Simulation summary

Within HSE06-D3(BJ)//r²SCAN+rVV10, the reaction O-H* + O-AlEt2* → (O)2AlEt* + C2H6 (later ligand exchange; following O-H* + AlEt3 → O-AlEt2* + C2H6; the grafted Al is bonded to one O and one OH of the surface) on amorphous SiO2 with 4.1 OH per nm² (1.45 nm² cell) (remark: r2SCAN+rVV10 missed its lab check on barriers; a higher saddle may lie on the way; one patch of a glass that a learned potential made) is found to have an activation barrier of 0.56 eV and a reverse barrier (from the adsorbed products) of 1.69 eV.